formula, symmetry, case, method, ionization potential (same functional as the slab calculation) [eV], χ (same functional as the slab calculation) [eV], measured
CdCl2(201) surface, C2/m, against: Si, r2SCAN+rVV10, 8.79, 5.14, -
Sc2O2S, P63/mmc, (10-10) surface, r2SCAN, 6.04, 3.68, -
Li2PbF6(10-11) surface, P-31m, -, r2SCAN+rVV10, 10.75, 6.83, -
ilmenite-type MgSnO3(0001) surface, R-3, -, r2SCAN+rVV10, 6.21, 2.68, -
B3 BeTe(110) surface, -, -, r2SCAN+rVV10, 5.44, 3.15, -
Ba2ZnP2, Ibam, (100) surface, r2SCAN+rVV10, 2.69, 1.84, -
Sc2O3, R-3c, (01-12) surface, r2SCAN, 5.97, 1.22, -
Si2ON2, Cmc21, (110) surface, r2SCAN, 7.08, 1.50, -
ScGa3P4(110) surface, I-42m, atoms: as cut, r2SCAN+rVV10, 5.35, 3.80, -
YBi2O4I(100) surface, P4/mmm, against: water, r2SCAN+rVV10, 5.24, 3.35, -
AcAlO3(211) surface, Pm-3m, against: InP, r2SCAN, 6.36, 1.63, -
Th2O2NF(11-20) surface, R3m, -, r2SCAN, 4.10, 0.47, -
ThOS(100) surface, P4/nmm, -, r2SCAN+rVV10, 4.74, 3.28, -
corundum-type Ga2O3(0001) surface, -, against: GaAs, r2SCAN+rVV10, 7.08, 3.49, Ga2O3 (β): electron affinity 4 eV (bulk)
CuAlI4, I-4, (100) surface, r2SCAN+rVV10, 5.91, 2.91, -
KLaTe2, R-3m, (10-14) surface, r2SCAN+rVV10, 4.93, 3.01, -
Al2TeSe(0001) surface, P-3m1, -, r2SCAN+rVV10, 5.25, 3.97, -
PbPo(BO3)2(0001) surface, R-3, -, r2SCAN+rVV10, 4.58, 1.53, -
Tl2SnCl6, Fm-3m, "(111) surface, against: GaAs", r2SCAN+rVV10, 7.55, 4.75, -
Bi2ThO4S(10-14) surface, R-3m, against: water, r2SCAN+rVV10, 5.50, 2.87, -
Cs2NaBiCl6(110) surface, Fm-3m, against: GaAs, r2SCAN+rVV10, 7.01, 2.84, -
ScAlO3, R3c, "(11-20) surface, against: InP", r2SCAN, 7.33, 2.07, -
ThTeF2(100) surface, Pmmn, -, r2SCAN+rVV10, 4.28, 2.63, -
rhombohedral perovskite LaAlO3(11-20) surface, -, against: InP, r2SCAN, 6.76, 2.38, -
InGa(BO3)2, R-3, "(10-14) surface, against: GaAs", r2SCAN+rVV10, 8.11, 3.81, -
LiSbClF5(101) surface, P1, against: InP, r2SCAN+rVV10, 9.43, 5.22, -
Ba2GaSbO6(100) surface, Fm-3m, against: water, r2SCAN+rVV10, 5.17, 3.92, -
Rb2HgF4(001) surface, I4/mmm, -, r2SCAN+rVV10, 5.63, 3.28, -